Simulation summary

We ran r²SCAN+rVV10 on a ZrS2(0001)/hexagonal MoTe2(0001) junction and found that its work of separation is 0.372 J m-2, its minimum distance across the interface d_min is 3.71 angstrom and its interfacial dipole shift is 0.792 eV. We ran r²SCAN+rVV10 on a TaRu(110)/AgGaS2(110) junction (remark: this method failed a lab check: work of separation) and found that its work of separation is 2.40 J m-2. We ran r²SCAN+rVV10 on a Mo2C(101)/Ir2P(111) junction and found that its work of separation is 4.23 J m-2, its minimum distance across the interface d_min is 2.00 angstrom and its CPD is -0.606 eV. We ran r²SCAN+rVV10 on a Sc3InN(100)/TlAlF4(001) junction (remark: this method failed a lab check: work of separation) and found that its work of separation is 0.329 J m-2. When a NbB(010)/MgF2(100) junction is calculated with r²SCAN+rVV10 (remark: this method failed a lab check: work of separation), the work of separation is 1.01 J m-2. When Pn-3m SiC2N4(100) on I4/mmm Ca4As2O(001) is calculated with r²SCAN+rVV10, the work of separation is 0.548 J m-2, the minimum distance across the interface d_min is 2.32 angstrom and the interfacial dipole shift is 1.70 eV. We ran r²SCAN+rVV10 on I41/amd Sn(110) on I4/mcm Hf2Ge(101) and found that its work of separation is 2.51 J m-2, its minimum distance across the interface d_min is 2.79 angstrom and its CPD is 0.952 eV. We ran r²SCAN+rVV10 on a SrPd5(0001)/CaF2(110) junction (remark: this method failed a lab check: work of separation) and found that its work of separation is 0.708 J m-2. When a BeS(110)/MoSe2(0001) junction, fit 2 is calculated with r²SCAN+rVV10, the work of separation is 0.245 J m-2, the minimum distance across the interface d_min is 3.44 angstrom and the interfacial dipole shift is -0.0377 eV. We ran r²SCAN+rVV10 on Ta2C(01−11) (anti-CdI2 type) with a Ca(111) overlayer and found that its work of separation is 1.94 J m-2, its W_ad (capped at 2γ_metal) is 1.12 J m-2, its wetting angle is 0 ° and its equilibrium interfacial distance d_0 is 2.59 angstrom. We ran r²SCAN+rVV10 on a Ca3AsN(100)/Ca3GeO(121) junction and found that its work of separation is 2.07 J m-2, its minimum distance across the interface d_min is 2.34 angstrom and its interfacial dipole shift is -0.650 eV. We ran r²SCAN+rVV10 on a Ni(100)/ferroelectric orthorhombic ZrO2(100) junction (remark: this method failed a lab check: work of separation) and found that its work of separation is 2.03 J m-2. We ran r²SCAN+rVV10 on a K(100)/SrHfO3(010) junction (remark: this method failed a lab check: work of separation) and found that its work of separation is 0.504 J m-2. We ran r²SCAN+rVV10 on a GdVO4(100)/Ge2As2Te5(0001) junction and found that its work of separation is 0.336 J m-2, its minimum distance across the interface d_min is 3.08 angstrom and its interfacial dipole shift is 0.200 eV. We ran r²SCAN+rVV10 on a LaZn(110)/CoSi(110) junction and found that its work of separation is 2.68 J m-2, its minimum distance across the interface d_min is 2.53 angstrom and its CPD is -1.86 eV. When a SrN2O6(100)/GaP(100) junction is calculated with r²SCAN+rVV10, the work of separation is 0.318 J m-2, the minimum distance across the interface d_min is 2.25 angstrom and the interfacial dipole shift is 0.183 eV. We ran r²SCAN+rVV10 on F-43m BN(110) on F-43m BP(110) and found that its work of separation is 1.22 J m-2, its minimum distance across the interface d_min is 1.56 angstrom and its interfacial dipole shift is -0.237 eV. We ran r²SCAN+rVV10 on an As2Te3(001)/LuNbO4(110) junction and found that its work of separation is 0.419 J m-2, its minimum distance across the interface d_min is 1.97 angstrom and its interfacial dipole shift is 0.944 eV. We ran r²SCAN+rVV10 on P4/nmm SmSF(001) on P4/nmm LaSF(101), fit 3 and found that its work of separation is 1.54 J m-2, its minimum distance across the interface d_min is 2.43 angstrom and its interfacial dipole shift is 0.138 eV. We ran r²SCAN+rVV10 on an AlPO4(10-10)/BiTaO4(010) junction and found that its work of separation is 0.157 J m-2, its minimum distance across the interface d_min is 2.77 angstrom and its interfacial dipole shift is 0.0152 eV. We ran r²SCAN+rVV10 on a Hf(0001)/YSi(111) junction and found that its work of separation is 2.93 J m-2, its minimum distance across the interface d_min is 2.76 angstrom and its CPD is 0.902 eV. When an Al(111)/Ba3SiO5(112) junction is calculated with r²SCAN+rVV10 (remark: this method failed a lab check: work of separation), the work of separation is 0.596 J m-2. When an Al(100)/MoP(10-10) junction, fit 3 is calculated with r²SCAN+rVV10, the work of separation is 2.25 J m-2, the minimum distance across the interface d_min is 2.32 angstrom and the CPD is -0.955 eV. We ran r²SCAN+rVV10 on P42/mnm IrO2(110) on P42/mnm RuO2(110) and found that its work of separation is 3.81 J m-2, its minimum distance across the interface d_min is 1.93 angstrom and its CPD is 0.545 eV. We ran r²SCAN+rVV10 on a Ta5B6(111)/TiO(20-1) junction and found that its work of separation is 2.88 J m-2, its minimum distance across the interface d_min is 2.17 angstrom and its CPD is 1.58 eV. We ran r²SCAN+rVV10 on P-4m2 AlInP2(112) [zincblende (110)] on Ia-3 Sc2O3(110) and found that its work of separation is 0.858 J m-2, its minimum distance across the interface d_min is 1.75 angstrom and its interfacial dipole shift is 1.91 eV. We ran r²SCAN+rVV10 on a BaMoO3(100)/AlSb(100) junction (remark: this method failed a lab check: work of separation) and found that its work of separation is 1.17 J m-2. When a La2TiO5(010)/NaHoS2(10-14) junction is calculated with r²SCAN+rVV10, the work of separation is 0.803 J m-2, the minimum distance across the interface d_min is 2.22 angstrom and the interfacial dipole shift is -1.50 eV. We ran r²SCAN+rVV10 on a Ti2InN(0001)/trigonal La2O3(0001) junction (remark: this method failed a lab check: work of separation) and found that its work of separation is 2.24 J m-2. We ran r²SCAN+rVV10 on a Pd3Te2(010)/NdCd(100) junction, fit 2 and found that its work of separation is 3.54 J m-2, its minimum distance across the interface d_min is 2.90 angstrom and its CPD is 2.15 eV. When a BaPdS2(110)/tetragonal ZrO2(101) junction is calculated with r²SCAN+rVV10, the work of separation is 0.649 J m-2, the minimum distance across the interface d_min is 2.63 angstrom and the interfacial dipole shift is -1.21 eV. When Ti-terminated Ti3AlC2(0001) (312 MAX type) with an Ag(001) overlayer is calculated with r²SCAN+rVV10, the work of separation is 3.04 J m-2, the W_ad (capped at 2γ_metal) is 2.59 J m-2, the wetting angle is 0 ° and the equilibrium interfacial distance d_0 is 2.32 angstrom.